Compound; Symmetry; Case; Functional; Calculated band gap [eV]; experiment
cubic spinel zinc thioaluminate; -; -; HSEsol; 3.4; band gap 3.42 eV (spinel)
Al1 Li1 Se1 Te1; Pna21; -; HSE06+D3; 3.5; -
K2CdThS4; P2/m; -; r²SCAN; 2.5; -
Sc2(CN2)3 (scandium carbodiimide); Pm; -; HSE; 2.0; -
Bi1 Li4 O12 Sb1 Ta2; Pc; -; r2SCAN+rVV10; 1.8; -
Bi1 La1 O48 Sr23 Te7; P-1; -; r2SCANh; 4.3; -
Ni4 Sb4 Th3; I-42m; -; r²SCAN; 0.5; -
Zn2BeS3; Cmc21; -; HSE; 4.2; -
Cl7 Mg2 Rb3; I4/mmm; -; r²SCAN; 5.5; -
ScPaHf23Si7O64; P1; no spin; r²SCAN; 4.1; -
Ga1 In1 O6 Te1; P321; -; HSE; 3.0; -
O4 Sr1 Ta2; Pbcm; -; HSE; 1.8; -